Mg3VO4 in R-3m, No. 166 was studied in r2SCAN+U, without spin-orbit coupling, averaged at 300 K, over all directions, where its ⟨mh*⟩ equals 6.35 mₑ.